First-principles data

Task: estimate the RPBE ΔSCF on r2SCAN+rVV10 geometries result for a surface Rh atom (bonded to H and 9 Rh, and to C of the adsorbate; level with the adsorbate-free surface's top heavy atom) beside intact adsorbed Ta(NMe2)5 on bare Rh(111) (coverage 1.01 per nm²) (remark: its lab check passed, but had no case like this; at best metastable, as a reacted form is lower).
Answer: core-level Rh 3d5/2 binding energy (from the Fermi level, calibrated to one measured line) 306.90 eV and core-level Rh 3d5/2 binding-energy shift (relative to the substrate's own line) -0.32 eV